Crystal, Symmetry, Case, Functional, Remark, Result
amorphous In-Ga-Zn-O (In:Ga:Zn = 2:1:2), -, "O atom (bonded to 3 Zn; 3.48 Å from the defect) at an O vacancy holding two H (charge 0; as two H on metals; the missing O was bonded to 2 In and 2 Zn; nearest metals In at 2.2 Å, In at 2.2 Å, Zn at 2.6 Å, Zn at 3.1 Å and In at 3.7 Å)", HSE06 on r²SCAN geometries, such values missed their lab check; a learned potential made the glass, ¹⁷O quadrupolar coupling constant C_Q 4.76 MHz
gas-phase dissociative electron attachment e⁻ + Te(OH)(OEt) → Te(OEt) + OH⁻, -, -, r²SCAN-D4//ωB97X-D3(BJ), not checked against measurements, "Eth (thermochemical, 0 K) 1.15 eV"
monoclinic P21/c HfO2 doped with 6.25% Ce on the cation sites, -, "fully relaxed, single Hf30Ce2O64 SQS", HSE06 on r²SCAN+rVV10 geometries, not checked against measurements, "highest occupied state relative to that of the ferroelectric Pca2_1 phase (anion alignment) 0.03 eV; E_CBM − E_CBM(polar Pca21 phase), aligned at the anions 0.08 eV"
amorphous Ga-Zn-O with Ga:Zn = 2:1, -, "O atom (bonded to 3 Ga; 3.07 Å from the defect) at an O vacancy (charge 0; the missing O was bonded to 3 Ga; nearest metals Ga at 1.4 Å, Ga at 1.6 Å, Ga at 2.3 Å, Zn at 3.2 Å and Ga at 3.3 Å)", DFT (r2SCAN), such values missed their lab check; a learned potential made the glass, ¹⁷O quadrupolar coupling constant C_Q 5.90 MHz; asymmetry parameter η of the electric field gradient tensor 0.46
the gas-phase dissociation ZnCl(NSi2H6)⁻ → ZnCl + NSi2H6⁻, -, -, ωB97M-V//ωB97X-D3(BJ), not checked against measurements, fragmentation energy at 0 K 1.92 eV
Ti(HCl)(NH)Cl3* → Ti(NH)Cl3* + HCl* on N/Ti-terminated TiN(100), -, -, RPBE//rev-vdW-DF2, "freeing the products takes more than this barrier; only an estimate, as no saddle converged; a reactant or product has no intact minimum; the top lies below the separated reactants or products", activation energy from the adsorbed reactant -0.06 eV
gaseous propene, -, "C atom (bonded to 2 H and C), in the isolated-molecule limit", r²SCAN+rVV10, -, interatomic distance between bonded C and H atoms 1.08 Å; carbon–carbon bond length 1.33 Å
gaseous Ir(C5Me5)(C2H4)⁻, -, "doublet, anion of: (ethylene)(pentamethylcyclopentadienyl)iridium", ωB97X-D3(BJ), -, ZPVE 7.444 eV
hydroxylated monoclinic HfO2(-111) slab carrying 2.3 bridging and 2.3 terminal OH groups per square nanometer, -, "band of the Hf-O stretch of OH bonded to Hf (one mode per cell) at the reacting site before the step O-H* + WF6 → O-WF5* + HF, A_cell = 1.3 nm²", rev-vdW-DF2, -, ⟨d⟩ of the stretching bonds 2.050 Å
"NF3 on dehydrated amorphous SiO2 with strained, exposed Si and 1.4 free OH/nm²", -, "adsorbed as the whole molecule, 0.69 per square nanometre", r²SCAN+rVV10, "this method missed its lab check; one small patch, and a learned potential made the glass; the surface is metastable, as it has a lower form; at best metastable, as a reacted form is lower in r2SCAN+rVV10", "adsorption energy, negative when adsorption is favourable -0.36 eV"
amorphous InGaZnO4, -, "O atom (of a hydroxyl; neighbours Zn at 2.00 Å (which has 4 O), Zn at 2.15 Å (4 O), In at 2.18 Å (6 O); H at 0.979 Å; 0.98 Å from the defect) at interstitial H (charge +1; as a hydroxyl; nearest metals Zn at 2.5 Å, Zn at 2.5 Å, In at 2.6 Å, Zn at 2.7 Å and Ga at 3.1 Å)", LAK on r²SCAN geometries, "such values missed their lab check; a learned potential made the glass; includes a lasting rearrangement of the glass; the sign means little, as η is near 1", ¹⁷O quadrupolar coupling constant C_Q -5.81 MHz; asymmetry parameter η of the electric field gradient tensor 0.74
amorphous In-Ga-Zn-O (In:Ga:Zn = 5:1:3), -, "random O atom, without defects", r²SCAN with half a core hole, such values missed their lab check; a learned potential made the glass, "4-site mean of the normalised first moment M1/M0 of the O K-edge XAS for absorbers bonded to 3 In (528–548 eV integration window, 1 eV broadening, calibrated against the measured ZnO peak) 538.37 eV; intensity-weighted mean energy of the O K-edge absorption from 528 to 548 eV, averaged over the 5 sites bonded to 3 indium and 1 zinc atoms, with 1 eV broadening and calibration to the measured peak of ZnO 538.43 eV"
the gas-phase dissociative ionization e⁻ + SiH2F(NsBu2) → SiH2(NsBu2) + F⁺ + 2 e⁻, -, -, r²SCAN-D4//ωB97X-D3(BJ), not checked against measurements, "Eth (thermochemical, 0 K) 24.01 eV"
the reaction 11 Al(C2H5)3(g) + [RuCl4]2(g) → Ru2Al3(s) + 8 Al(C2H5)2Cl(g) + 17/2 C2H4(g) + 17/2 C2H6(g), -, -, rev-vdW-DF2, "this method missed its lab check, putting depositions too far uphill", "ZPE-uncorrected reaction energy (electronic energies only) -14.67 eV; free energy change of the reaction at 200 °C, 1 bar of each gas -22.94 eV; free energy change of the reaction at 300 °C, 1 bar of each gas -24.58 eV; free energy change of the reaction at 400 °C, 1 bar of each gas -26.16 eV"
amorphous In-Ga-O with In:Ga = 1:2, -, "O atom (bonded to 3 Ga at 1.84 to 1.96 Å) (the higher in coupling of 2 such), defect-free, melt-quenched sample 2", HSE06 on r²SCAN geometries, such values missed their lab check; a learned potential made the glass, ¹⁷O quadrupolar coupling constant C_Q 6.58 MHz
rhombohedral silver antimony telluride, -, geometry optimized at the r²SCAN level, hybrid DFT (HSE06), "without dispersion, so weakly bound layers or chains may lie too far apart; the lattice has imaginary phonons at 295 K in one or more functionals", Sharvin conductance per unit area through the (0001) plane 0.0548 ×10¹⁵ S/m²; Sharvin conductance per unit area through the (10-10) plane 0.0551 ×10¹⁵ S/m²; Sharvin conductance per unit area through the (11-20) plane 0.0543 ×10¹⁵ S/m²; Sharvin conductance per unit area through the (10-11) plane 0.0543 ×10¹⁵ S/m²
gas-phase dissociation PhSH → C6H5S (SMILES [S]c1ccccc1) + H, -, parent molecule: benzenethiol, CCSD(T)//ωB97X-D3(BJ), not checked against measurements, BDE at 0 K 3.42 eV
a 2-atom Co cluster on monolayer 1T-SnS2, -, "lowest form found, including any reaction with the surface", rev-vdW-DF2, "the same calculation in r2SCAN+rVV10 missed its lab check; it reacts with the surface, and a lower structure may well be missing", "binding energy per atom relative to isolated adatoms (positive = bound) 0.30 eV; formation energy per atom with respect to bulk metal 0.36 eV; per-atom atomisation energy of the adsorbed cluster into gas-phase atoms, leaving the clean slab 4.81 eV"
pristine Ru(0001), -, "Cl atom (bonded to Al, and to Ru of the surface; one of 2 alike) of intact adsorbed AlCl3, surface coverage 0.99 nm⁻²", r²SCAN ΔSCF on r²SCAN+rVV10 geometries, "its lab check passed, but had no case like this; at best metastable, as a reacted form is lower", binding energy Eb of the chlorine 2p3/2 level with respect to the Fermi energy after calibration to one experimental line 198.63 eV
gaseous RuH2(PF3)3, -, name: dihydridotris(trifluorophosphine)ruthenium, ωB97X-D3(BJ), -, Hirshfeld charge of the ruthenium atom 0.06 e; least positive Hirshfeld charge at a single H center -0.09 e; max. Hirshfeld charge on one H atom -0.05 e; least positive Hirshfeld charge on one trifluorophosphine ligand -0.01 e; most positive Hirshfeld charge on one trifluorophosphine ligand 0.04 e
second intermediate in the aqueous cleavage of the Si-N bond of Si(NH2)2F-NHSiH3 (a cluster model of silicon nitride) by HO2⁻ (keeping its O-O bond), -, "3 further explicit waters, etchant at 1 mol/L, associative path; at this point: adduct", ωB97M-V/SMD//B3LYP-D4, -, "Wiberg bond order (WBO) of the silicon–nitrogen bond to the leaving group 0.40; charge of the central Si in Knizia's intrinsic atomic orbital scheme 1.79 e; net atomic charge of the leaving N from IAO population analysis -0.98 e; WBI(Si–O, new bond) 0.68"
the gas-phase reaction SiEt4 + H2S → SiEt3(SH) + C2H6, -, -, ωB97M(2)//PBE0-D3(BJ), not checked against measurements, enthalpy of reaction at 298 K -71.5 kJ mol⁻¹
amorphous In-Zn-O with In:Zn = 5:1, -, "In atom (neighbours O at 2.01, 2.10, 2.18, 2.22 and 2.22 Å; nearest metal Zn at 2.99 Å; 5.12 Å from the defect) at an O vacancy (charge +1; the missing O was bonded to 3 In; nearest metals In at 2.3 Å, In at 2.4 Å, In at 2.8 Å, In at 3.0 Å and In at 3.2 Å)", DFT (r2SCAN), not checked against measurements; a learned potential made the glass; it may ionize in a larger cell; this method's Ga and In couplings were 30 to 70% too small in two measured radicals; the isotropic part lacks core polarization; this form is never the stable one in HSE06, isotropic hyperfine interaction with the indium-115 nucleus 103 MHz; principal value of A(¹¹⁵In) with the smallest magnitude 101 MHz; ¹¹⁵In A-tensor principal value (middle by absolute value) 102 MHz; ¹¹⁵In HFCC (largest-magnitude principal component) 106 MHz
bare α-Al2O3(0001), -, "reaction Al(SCH3)* + CH3SH(g) → Al(SCH3)2* + H* (on O) at a top Al atom (originally bonded to 3 O), 1.37 nm² cell", RPBE//r²SCAN+rVV10, not checked against measurements, reaction energy of the ligand's uptake -1.32 eV
ZrBe2, #191, geometry optimized at the r²SCAN level, r²SCAN + spin-orbit coupling, the lattice has imaginary phonons at 295 K in one or more functionals, "product of bulk resistivity and electron mean free path for current along a, with constant mean free path 12.5 ×10⁻¹⁶ Ω m²; ρ₀λ product along c (constant mean free path approximation) 6.79 ×10⁻¹⁶ Ω m²; ρ×λ figure of merit (constant mean free path, from the isotropic average of the conductivity tensor) 9.75 ×10⁻¹⁶ Ω m²"
Li2Ca, Fd-3m, r2SCAN structure, HSE06 + Boltzmann transport with a constant mean free path, not checked against measurements, "transverse orbital magnetoresistance Δρ/ρ at Bλ = 100 T nm (averaged over three axes) 4.2 %; transverse orbital magnetoresistance Δρ/ρ at Bλ = 1000 T nm (averaged over three axes) 70 %; orbital contribution to the longitudinal magnetoresistance at Bλ = 100 T nm, averaged over x, y and z 2.5 %; orbital contribution to the longitudinal magnetoresistance at Bλ = 1000 T nm, averaged over x, y and z 36 %"
bare Mo(110) surface, -, "reaction SiMe3(NEt2) → SiMe3* + NEt2* (SiMe3(NEt2) = (diethylamino)trimethylsilane), slab cell with a surface area of 1.12 nm²", r²SCAN+rVV10, not checked against measurements, "final-state energy with products adsorbed, relative to reactants at infinite separation -2.57 eV"
TaN, P-6m2, "free-standing 0.73 nm thick (11-20) film, 5 atomic layers", PBEsol on rescaled r²SCAN geometries, functionals differ widely on its moments, max. site magnetic moment 0.14 μB; lowest signed atom-resolved magnetic moment (positive along the largest moment) -0.14 μB; sum of local magnetic moments per 10-atom cell 0.00 μB
"aqueous conversion of [Hg(C2H3O2)(H2O)3]⁺ (roughly trigonal bipyramidal, singlet, ligand bound by 2 carboxyl O) to [Hg(C2H3O2)(H2O)5]⁺ (octahedral, singlet, ligand bound by 1 carboxyl O)", -, "balanced by liquid water; ligand, in any protonation state: acetate", ωB97M-V/SMD//B3LYP-D4 with no outer waters, not checked against measurements, standard free energy change ΔG° at 25 °C 9.8 kJ mol⁻¹
"beryllium- and silicon-codoped wurtzite AlN, with 12.5% and 12.5% of cation sites occupied, respectively", -, "unstressed, one Al36Be6Si6N48 SQS, +P to −P along the lowest unconstrained path located, 48 f.u. switched", HSE06 on r²SCAN+rVV10 geometries, -, calculated band-gap energy (at the transition state) 4.68 eV
perovskite BaZrO3, -, "(001) film at 0% biaxial strain, space group C2/m", DFT-LDA, not checked against measurements; its symmetry isn't settled, "deformation energy vs. the unstressed lattice 0.7 meV per formula unit; avg. in-plane stress (tensile +, compressive −) 0.5 GPa"
P substituting for Co at the coincidence interface of Si-terminated CoSi2(111) with Ru(0001), -, "one solute atom per 0.86 nm², matched at 7:13 surface cells, rotated by 5.2°, Ru strained by 2% and 2%", DFT (r2SCAN), "not checked against measurements; an idealized interface, with no sites tried inside the Ru; the conductor would break within itself first", "E_seg,FS (substitutional site in bulk CoSi2, solute on the CoSi2 fracture surface, negative if favourable) -1.50 eV"